Calculated properties

We ran DFT (PBEsol) on the neutral germanium vacancy (site 2 of 2) in Ge2HfO8Ti [P2] (24-atom supercell, referenced to the pure elements) and found that its formation energy E_f is 11.07 eV. We ran r2SCAN+SOC on the neutral selenium vacancy (site 2 of 2) in SSc4Se3 [Cmmm] (32-atom supercell, referenced to the pure elements) (remark: doubtful: it includes the strain energy of another functional's geometry) and found that its formation energy E_f is 4.11 eV.